Computed values

When an unsupported (101) nanosheet comprising 12 cationic layers of orthorhombic Pca21-ZrO2 (P along [001], double-sided H2O adsorption (3 per face) with 1 H⁺ removed at P+ and re-adsorbed at P−, all per 37 Å² cell) is calculated with PBEsol on r²SCAN+rVV10 geometries (remark: not checked against measurements; rough, as the bare film leaves this phase), the cumulative H2O adsorption energy per cell on the initially bare film (negative if energetically favoured) is -8.057 eV.
We ran one-shot HSE06 on r²SCAN+rVV10 orbitals and geometries on a vacuum-separated HfO2 (001) slab containing 2 cation layers and constructed from the monoclinic structure (space group P21/c) (26 Å² surface cell, 2 H2O added to each of the top and bottom faces) (remark: the same calculation in r2SCAN+rVV10 missed its lab check; the bare film is only metastable) and found that its average adsorption energy E_ads per H2O molecule, referenced to the clean slab (negative if favourable) is -1.499 eV.
We ran one-shot HSE06 on r²SCAN+rVV10 orbitals and geometries on an unsupported (011) nanosheet comprising 4 cationic layers of orthorhombic Pca21-Hf0.5Zr0.5O2 (polar axis c, Hf and Zr in alternate planes, 1×2 cell, with 1 × (O²⁻ added on the positive face and O²⁻ taken off on the negative face) per 75 Å² cell, faces named by its polarization as cut) (remark: not checked against measurements; the film left that phase as it relaxed, and what it became depends on the search; the bare film is only metastable) and found that its ΔE per added surface charge pair vs. the bare slab (ΔE < 0 is favorable) is -2.764 eV.